With PBEsol, we obtain for NbZr5C6 [P-3m1] a formation energy of -0.9 eV/atom.
Calculations on CsTlLi2Sn2S4 [Cm] with LDA (remark: doubtful: it includes the strain energy of another functional's geometry) yield a formation energy of -0.9 eV/atom.
With PBEsol, we obtain for BaAuCu [P-6m2] a formation energy of -0.4 eV/atom.
With r²SCAN, we obtain for Sc4Te7Se [P1] a formation energy of -1.2 eV/atom.
With r²SCAN+rVV10, we obtain for Sr2Cu2ZnO2Se2 [I4/mmm] a formation energy of -1.6 eV/atom.
With RPA@r²SCAN, we obtain for PdNiSi2 [P4/mmm] a formation energy of -0.2 eV/atom.
Calculations on HfSn2Se6 [R-3] with r²SCAN+D3(BJ) yield a formation energy of -0.7 eV/atom.
With mBEEF, we obtain for Pd8TeS [P-4] a formation energy of -0.2 eV/atom.
With SG4, we obtain for B19 TiPt a formation energy of -0.9 eV/atom.
With r²SCAN+D3(BJ)-ATM, we obtain for CaGa2S2Te2 [C2] a formation energy of -1.1 eV/atom.
With LDA, we obtain for MgHgBeS3 [Imm2] (remark: doubtful: it includes the strain energy of another functional's geometry) a formation energy of -0.9 eV/atom.
With vdW-DF, we obtain for AlRhF6 [R-3] a formation energy of -2.8 eV/atom.
With HSE06, we obtain for Ta2GaC [R-3m] (remark: doubtful: it includes the strain energy of another functional's geometry) a formation energy of -0.5 eV/atom.
Calculations on ZnPbBi2 [I-42d] with r²SCAN+SOC yield a formation energy of 0.1 eV/atom.
Calculations on WMoRhCu [Pmmm] with MS2 (remark: doubtful: it includes the strain energy of another functional's geometry) yield a formation energy of 0.1 eV/atom.
With LDA, we obtain for magnesium tantalate (MgTa2O6) [Imm2] (remark: doubtful: it includes the strain energy of another functional's geometry) a formation energy of -3.2 eV/atom.
With PBEsol, we obtain for W6MoSn [Pm-3] a formation energy of 0.3 eV/atom.
With mBEEF, we obtain for Pb3As4 [P-43m] a formation energy of 0.1 eV/atom.
Calculations on WHfS3Se [P3m1] with MS2 (remark: doubtful: it includes the strain energy of another functional's geometry) yield a formation energy of -0.9 eV/atom.
With PET-MAD-S 1.6 (machine-learned potential), we obtain for Pb5SnSe3Te3 [P3m1] a formation energy of -0.6 eV/atom.
Calculations on Sc4CS2 [Cmmm] with optB88-vdW yield a formation energy of -1.5 eV/atom.
With PET-MAD-S 1.6 (machine-learned potential), we obtain for Ti2VGe6 [C222] a formation energy of -0.3 eV/atom.
Calculations on Ca2HgZnS4 [R3m] with LAK (remark: doubtful: it includes the strain energy of another functional's geometry) yield a formation energy of -1.3 eV/atom.
Calculations on InNbO3 [P4mm] with MACE-MPA-0 (machine-learned potential) (remark: doubtful: it relaxed to a cell whose proportions differ from the given one's by over 8%) yield a formation energy of -2.1 eV/atom.
Calculations on YCuSe2 [P3m1] with HSE06 yield a formation energy of -1.5 eV/atom.
Calculations on V6In2N [Fm-3m] with WC yield a formation energy of -0.3 eV/atom.
With r²SCAN, we obtain for Mn2OsSi [F-43m] (remark: not the ground state; doubtful: the run may have ended in a false, metastable or unconverged electronic or spin state) a formation energy of -0.2 eV/atom.
With PBEsol, we obtain for MgCdZn2O4 [Pmm2] a formation energy of -1.6 eV/atom.
Calculations on Cs2MgH4 [I4/mmm] with LDA yield a formation energy of -0.4 eV/atom.
Calculations on zinc diphosphide (ZnP2) [P-3m1] with rVV10 yield a formation energy of 0.1 eV/atom. In the lab, ZnP2 (phase not stated) shows a formation enthalpy of -24.3 kcal/mol (298 K).
With r²SCAN+D3(BJ)-ATM, we obtain for SrZnWO5 [C2/c] a formation energy of -2.5 eV/atom.
Calculations on NaAgPtBr6 [P312] with PBEsol yield a formation energy of -0.7 eV/atom.